Calculated properties

| formula | system | theory | remark | result |
|---|---|---|---|---|
| isolated system of one neutral magnesium atom and one neutral chromium atom | lowest state found, referenced to the free atoms | scalar-relativistic LDA | not checked against measurements | E_int at R = 0.45 Å 825.1 eV; E_int at R = 0.5 Å 602.4 eV; E_int at R = 0.6 Å 347.7 eV; E_int at R = 0.7 Å 219.4 eV; E_int at R = 0.8 Å 145.0 eV; E_int at R = 0.9 Å 95.33 eV |
| bare W(110) | reaction HfCl4 → HfCl3* + Cl* at a full inhibitor layer of methanethiol (bound by MeSH → CH3S* + ½ H2; 8.1 per nm²), 1.48 nm² cell | r2SCAN+rVV10 | other bonds change too; the inhibitors move aside, over an unknown barrier | Bader charge of the reacting W atom at the transition state 0.32 e; Bader charge of the reacting Hf atom at the transition state 2.35 e; Bader charge of the reacting Cl atom at the transition state -0.66 e |